Task: estimate the r²SCAN+rVV10 result for one adsorbed Hf atom on an Pt(111) substrate (remark: the program warned about an electronic state).
Answer: nearest-neighbour distance to Pt at the preferred adsorption site 2.44 Å, height above the topmost atom of the clean surface at the most stable adsorption site 1.80 Å, Bader charge at the lowest-energy site 1.63 e, absolute value of the Hirshfeld-projected spin moment on the adatom, most stable site 0.00 μB and energy in the hcp hollow less that in the fcc hollow -0.061 eV